Calculated properties

[PBEsol+SOC] trigonal Bi2Se2ClI in #156, tellurium substitutional on iodine (TeI), sublattice concentration 1/4 (remark: doubtful: the moment doesn't fit the electron count, so bands are partly filled on this k-mesh): total spin moment per cell = 0.801 Bohr magnetons, largest single-site spin moment (m_max) = 0.182 Bohr magnetons, maximum absolute local orbital moment = 0.118 Bohr magnetons
[DFT (PBEsol)] In7AlAs5Sb3 in Pm, Sn substituting for As (site 1 of 5), 1 in 10 (remark: doubtful): total spin moment per cell = 0.255 Bohr magnetons, largest single-site spin moment (m_max) = 0.046 Bohr magnetons
[DFT (r2SCAN)] stannite Cu2HgSnTe4, bismuth substitutional on tin (BiSn), sublattice concentration 1/4 (remark: doubtful): total spin moment per cell = 0.216 Bohr magnetons, largest single-site spin moment (m_max) = 0.019 Bohr magnetons
[r2SCAN+D4] stannite Cu2CdSiTe4, selenium substitutional on copper (SeCu), sublattice concentration 1/8: total spin moment per cell = 1 Bohr magnetons, largest single-site spin moment (m_max) = 0.270 Bohr magnetons
[DFT (PBEsol)] cadmium(II) iodide, neutral cadmium vacancy (VCd) in a sheet, cell size N_atoms = 36 (remark: doubtful: the moment doesn't fit the electron count, so bands are partly filled on this k-mesh): total spin moment per cell = 1.75 Bohr magnetons, largest single-site spin moment (m_max) = 0.128 Bohr magnetons
[r2SCAN+D4] orthorhombic BaO8Cl2 in #70, phosphorus substitutional on oxygen (PO) (2-fold site), sublattice concentration 1/32: total spin moment per cell = 1 Bohr magnetons, largest single-site spin moment (m_max) = 0.366 Bohr magnetons
[PBEsol+SOC] beta-magnesium molybdate, silver substitutional on molybdenum (AgMo) (site 1 of 2), sublattice concentration 1/4: total spin moment per cell = 2.995 Bohr magnetons, largest single-site spin moment (m_max) = 0.694 Bohr magnetons, maximum absolute local orbital moment = 0.011 Bohr magnetons
[DFT (r2SCAN)] rhombohedral Rb5AgAs2 in #166, tin substitutional on arsenic (SnAs), sublattice concentration 1/8: total spin moment per cell = 1 Bohr magnetons, largest single-site spin moment (m_max) = 0.209 Bohr magnetons
[MS1] Mg2Cd3Se2Te3 in Imm2, neutral Cd vacancy (site 1 of 3), 30-atom cell (remark: doubtful: the moment doesn't fit the electron count, so bands are partly filled on this k-mesh): total spin moment per cell = 1.447 Bohr magnetons, largest single-site spin moment (m_max) = 0.236 Bohr magnetons
[AM05] rhombohedral Rb3LaCl6 in #148, sulfur substitutional on chlorine (SCl), sublattice concentration 1/18: total spin moment per cell = 1 Bohr magnetons, largest single-site spin moment (m_max) = 0.498 Bohr magnetons
[DFT (r2SCAN)] monoclinic potassium tantalum oxide in #12, neutral potassium vacancy (VK), cell size N_atoms = 30: total spin moment per cell = 1 Bohr magnetons, largest single-site spin moment (m_max) = 0.474 Bohr magnetons
[r2SCAN+rVV10] orthorhombic copper(II) metasilicate in #51, niobium substitutional on silicon (NbSi), sublattice concentration 1/8 (remark: not the ground state): total spin moment per cell = 7 Bohr magnetons, largest single-site spin moment (m_max) = 0.684 Bohr magnetons
[vdW-DF-C09] monoclinic YLuTa2O8 in #5, iridium substitutional on tantalum (IrTa) (site 1 of 2), sublattice concentration 1/4: total spin moment per cell = 2 Bohr magnetons, largest single-site spin moment (m_max) = 1.028 Bohr magnetons
[r2SCAN+D3(BJ)] monoclinic InGa3Al2N6 in #5, silicon substitutional on nitrogen (SiN) (site 1 of 3), sublattice concentration 1/18: total spin moment per cell = 1 Bohr magnetons, largest single-site spin moment (m_max) = 0.210 Bohr magnetons
[hybrid DFT (HSE06)] CrPd5Te in P4/mmm, S substituting for Te, 1 in 4 (remark: not the ground state): total spin moment per cell = 15.15 Bohr magnetons, largest single-site spin moment (m_max) = 3.612 Bohr magnetons
[DFT (r2SCAN)] tetragonal Cu2InBS4 in #82, arsenic substitutional on sulfur (AsS), sublattice concentration 1/20: total spin moment per cell = 1 Bohr magnetons, largest single-site spin moment (m_max) = 0.151 Bohr magnetons